First-principles data

| Compound | Space group | Case | Functional | Result | experiment |
|---|---|---|---|---|---|
| BaNa₁₆Rb₂ | R3m, rhombohedral | - | r²SCAN+rVV10 | ρ 1.32 g/cc; energy relative to competing phases 24 meV/atom; energy of cohesion 1.14 eV per atom; DOS(EF) 0.53 per eV per atom | - |
| Ge₇Mn₄O₄S₂₄SiSr₈ | Cm, monoclinic | - | r²SCAN | ρ 3.37 g/cc; energy relative to competing phases 17 meV/atom; energy of cohesion 4.45 eV per atom | - |
| Se₃SiY | P2₁/c, monoclinic | - | r²SCAN+rVV10 | ρ 4.89 g/cc; energy relative to competing phases 5 meV/atom; energy of cohesion 4.77 eV per atom | - |
| Ga₂₄In₇N₃₂Ti | P-43m, cubic | - | r²SCANh | ρ 6.31 g/cc; energy relative to competing phases 80 meV/atom | - |
| AlTeTm₂ | Cmcm, orthorhombic | - | r²SCAN+rVV10 | ρ 7.96 g/cc; energy relative to competing phases -24 meV/atom; DOS(EF) 0.58 per eV per atom | - |
| MgV4O8 | P-1 | - | r²SCAN+U | ρ 4.10 g/cc; energy relative to competing phases 101 meV/atom | - |
| Sc3Te2S2 | C2/m | - | r²SCAN+rVV10 | ρ 4.59 g/cc; energy relative to competing phases 47 meV/atom; energy of cohesion 5.22 eV per atom; DOS(EF) 0.29 per eV per atom | - |
| Ba₁₅LiSn₈Te₂₄ | P1, triclinic | - | HSEsol | ρ 5.33 g/cc; energy relative to competing phases 77 meV/atom | - |
| Co2B | I4/mcm | - | r²SCAN | ρ 8.29 g/cc; energy relative to competing phases 11 meV/atom; energy of cohesion 5.40 eV per atom; DOS(EF) 0.41 per eV per atom | density 8.05 g/cm³ (tetragonal) |
| CZr₃₆ | P-3m1, trigonal | without spin polarization | r²SCAN | ρ 6.41 g/cc; energy of cohesion 5.78 eV per atom; DOS(EF) 0.673 per eV per atom | - |
| SmZnPO | R-3m | - | r²SCAN | ρ 6.34 g/cc; energy relative to competing phases -79 meV/atom | - |
| Ge₂HfO₆ | C2/c, monoclinic | - | r²SCAN | ρ 5.52 g/cc; energy relative to competing phases 72 meV/atom; energy of cohesion 5.87 eV per atom | - |
| CdHg₂Te₃ | Cc, monoclinic | - | r²SCAN | ρ 7.01 g/cc; energy relative to competing phases 4 meV/atom; energy of cohesion 1.79 eV per atom | - |
| AgMg₂Sc | Cmcm, orthorhombic | - | r²SCAN | ρ 3.95 g/cc; energy relative to competing phases 9 meV/atom; energy of cohesion 2.72 eV per atom; DOS(EF) 0.67 per eV per atom | - |
| CdCu₂O₄ | I4₁/a, tetragonal | - | r²SCAN | ρ 6.76 g/cc; energy relative to competing phases -65 meV/atom; energy of cohesion 3.76 eV per atom | - |
| B₁₄Cu₁₆GeSe₃₂Zn | I-4, tetragonal | without spin polarization | r²SCANh | ρ 5.70 g/cc | - |